DFT results

Within r2SCAN+rVV10, DySmBr3 (#12) (remark: 4f levels left out) is found to have a ΔE_hull of 0.0 meV atom⁻¹ and a density of 6.11 g/cc.